Calculated properties

Formula, System, Theory, Remark, Estimated outward kinetic energy E_k retained by the sulfur atom after ejection by a recoil of 7.057 eV [eV], Estimated outward kinetic energy E_k retained by the sulfur atom after ejection by a recoil of 9.523 eV [eV]
"initially bare Mo(110), then modified (added S: 3.6 per nm²)", "recoil ejection of S from the surface, kick along the outward normal to the S atom, which has 4 S-Mo bonds to the surface and is outermost, 0.84 nm² cell at 0 K", r²SCAN molecular dynamics, not checked against measurements, 0.18, 2.77